DFT results

Cu4CoAl5 (P4/mmm)
functional: GGA-PBEsol
density of states within about 0.2 eV of the Fermi level: 0.325 states/eV per atom
spin polarisation near the Fermi level: -13.08 %
largest spin moment on one atom: 0.454 μB

Mo2V2FeCoGa2 (P-4m2)
functional: r²SCAN
magnetic moment: 0.82 μB/atom